Q: What does PBEsol+DMFT give for Li<sub>Mg</sub> (site 1 of 2) in Rh<sub>4</sub>FeZrMg<sub>2</sub> (P4/mmm) (substitution level 1/8)?
A: The largest lasting magnetic moment of any d shell in the paramagnetic regime is 2.966 μB and the largest instantaneous d-shell magnetic moment is 3.094 μB.

Q: What does PBEsol+DMFT give for Ni<sub>4</sub>PtHf (F-43m)?
A: The largest lasting magnetic moment of any d shell in the paramagnetic regime is 0.142 μB and the largest instantaneous d-shell magnetic moment is 1.026 μB.